Computed values

[ωB97M-V//ωB97X-D3(BJ)] gaseous CoO⁻, anion of: cobalt monoxide (remark: a ground state's spin is unsure): multiplicity of the most stable spin state = 5
[scalar-relativistic CCSD(T)] molybdenum–lead neutral-atom pair in isolation, lowest electronic state found, head-on collision, by centre-of-mass energy (remark: not checked against measurements; lacks spin-orbit coupling, which matters here): distance of closest approach r0 at E = 1 eV = 2.142 Å, distance of closest approach r0 at E = 3 eV = 2.018 Å, distance of closest approach r0 at E = 10 eV = 1.809 Å, distance of closest approach r0 at E = 30 eV = 1.567 Å, distance of closest approach r0 at E = 100 eV = 1.261 Å
[scalar-relativistic PBE0] an isolated pair of neutral C and Ba atoms, lowest electronic state found, relative to the separate atoms (remark: not checked against measurements): interaction energy at a separation of 0.45 Å = 940.3 eV, interaction energy at a separation of 0.5 Å = 698.5 eV, interaction energy at a separation of 0.6 Å = 401.4 eV, interaction energy at a separation of 0.7 Å = 244.7 eV, interaction energy at a separation of 0.8 Å = 155.4 eV, interaction energy at a separation of 0.9 Å = 99.47 eV
[ωB97M-V//ωB97X-D3(BJ)] CF₃CH₂ loss from the weakly bound gas-phase complex CF₃CH₂OCF₂CHF₂⁻ to give CHF₂CF₂O⁻, parent molecule: 1,1,2,2-tetrafluoroethyl 2,2,2-trifluoroethyl ether (remark: not checked against measurements): ΔE_diss(0 K) = 0.48 eV
[DD-r²SCAN] wurtzite zinc(II) oxide, complex formed by Cu at the Zn position and F at the O position, in its lowest form at each charge (remark: not checked against measurements): (1+/0) CTL above the VBM = 2.74 eV, linear pressure coefficient of ε(+1/0) − E_VBM = -1 meV/GPa, d[EC − ε(+1/0)]/dP = 16 meV/GPa
[DFT-PBEsol] Sc adatom on Al/Sc-terminated C15 Al2Sc(110), ideal cut, lowest-energy termination (remark: the same calculation in r2SCAN missed its lab check on pure metals' adatoms; its lowest form is Sc on Al's site plus Al adatom; a lower path may exist; no saddle was resolved above the path's highest minimum; the saddle point is unconfirmed; uses lower magnetic states in which it wasn't relaxed; this ideal face wouldn't be stable in equilibrium): activation energy for migration across [1̄10] = 2.09 eV, sum of formation and migration energies for diffusion across [1̄10], stoichiometric composition at 300 °C = 2.77 eV, migration barrier across [1̄10] relative to the lowest metastable state on the path = 1.71 eV
[a collision-limit estimate on PBE0-D3(BJ)] gas-phase reaction B(OEt)3 → B(OEt)2 + OEt (remark: not checked against measurements): upper limit of log10 k∞ (k∞ in s⁻¹) at 200 °C = -37.7, upper limit of log10 k∞ (k∞ in s⁻¹) at 300 °C = -27.3, upper limit of log10 k∞ (k∞ in s⁻¹) at 400 °C = -20.1
[HSE06 on r²SCAN geometries] a-InGaZnO (In:Ga:Zn = 3:1:2), H atom (neighbours Zn at 1.92 Å (which has 5 O), In at 1.97 Å (4 O); nearest O at 2.37 and 2.57 Å) with the most spin in its sphere at interstitial H (charge 0; as H on metal; nearest metals Zn at 1.9 Å, In at 2.0 Å, Ga at 2.6 Å, In at 2.9 Å and Zn at 3.0 Å) (remark: a learned potential made the glass; the structure isn't a minimum in HSE06; this form is never the stable one in HSE06): s contribution to the local spin moment in the PAW sphere = 0.219 electrons
[PBEsol on rescaled r²SCAN geometries] copper (Cu) in Fm3̄m, Al-F pair (Al on Cu's site and F on Cu's site), 108-site supercell (remark: the same calculation in r2SCAN missed its lab check on indium's pairs in Cu and Ag): binding energy of the lowest-energy configuration found (positive = attractive) = 0.445 eV
[DFT-PBEsol] vacancy-compensated, anion-doped Pca2₁ ZrO₂ with N on 3.12% of anion sites and 1.56% of O sites empty, (111) film at +2% biaxial strain, Zr32O61N2 cell, single domain, axis 1 the long one and 3 along the polarization as counted from fluorite (remark: not checked against measurements): stiffness coefficient C11 = 302 GPa, stiffness coefficient C22 = 357 GPa, stiffness coefficient C33 = 363 GPa, stiffness coefficient C23 = 117 GPa, stiffness coefficient C13 = 89 GPa, stiffness coefficient C12 = 111 GPa
[DFT (r2SCAN)] amorphous In-Ga-Zn oxide (In:Ga:Zn = 5:1:3), In atom (bonded to 5 O; to 6 O without the defect; 2.82 Å from the defect) at an O vacancy (charge +2; the missing O was bonded to 2 In and 2 Zn; nearest metals Zn at 2.3 Å, In at 2.6 Å, Zn at 2.8 Å, In at 2.8 Å and Ga at 3.1 Å) (remark: such values missed their lab check, which had only other elements; a learned potential made the glass; includes a lasting rearrangement of the glass; the sign means little, as η is near 1): ¹¹⁵In quadrupolar coupling constant C_Q = 170 MHz, quadrupolar asymmetry parameter ηQ = 0.99
[optB88-vdW//rev-vdW-DF2] SiCl₃CH₃ adsorbed on the Ru(0001) surface (remark: the same calculation in rev-vdW-DF2 missed its lab check): surface binding energy of the adsorbate, Eb (negative if bound) = -0.72 eV, formation energy relative to CH₄(g), SiH₄(g), HCl(g) and H₂(g) = -3.18 eV